[r2SCAN+U+rVV10] Fe₉O₁₀ (P1̄, #2): magnetic moment per atom = 0.00 μB/atom
[the RPA on formation and cohesion (on r2SCAN's orbitals)] B2 OsTi (Pm3̄m, #221): E_coh (RPA) = 7.35 eV/atom
[derived from r2SCAN and from diffusion Monte Carlo on cohesion (with LDA's fixed nodes)] Ba₂SeO₅ (Pnma, #62): cohesive energy per unit volume from diffusion Monte Carlo = 0.291 eV/Å³
[r2SCAN] Sr4Hf3O10 (I4/mmm): calculated energy gap = 4.27 eV
[r2SCAN] AlTh₂C₂ (I4/mmm, #139): theoretical density = 9.17 g cm⁻³, E_hull (compound itself excluded from the hull) = -17 meV atom⁻¹, E_coh per atom = 6.61 eV/atom, DOS at the Fermi level = 0.35 per eV per atom
[r2SCAN+rVV10] Cd4MnTe5 (I-4): atomic volume = 33.9 Å³/atom
[r2SCAN] Zn₂V₃N (P4₁32, #213): theoretical density = 7.13 g cm⁻³, E_hull (compound itself excluded from the hull) = -40 meV atom⁻¹, E_coh per atom = 4.27 eV/atom, DOS at the Fermi level = 0.27 per eV per atom
[PBEsol] Cr₂BaAs₂ (I4/mmm, #139): atomic volume = 20.2 Å³/atom
[r2SCAN] Ga₃Co₂ (P3̄m1, #164): elastic shear modulus = 76 GPa, E = 192 GPa
[r2SCAN] CoTc₃ (P6₃/mmc, #194): calculated energy gap = 0.00 eV
[r2SCAN] Na2BO2(OH) (Pnma): magnetic moment per atom = 0.00 μB/atom
[r2SCAN+U] Ti₇Fe₉O₂₄ (P1, #1) (remark: the magnetic order is undecided): maximum local moment m_max = 3.93 μB, μ_0M_s = 0.77 T, energy advantage of parallel spin alignment over the best alternative arrangement = -32 meV per magnetic atom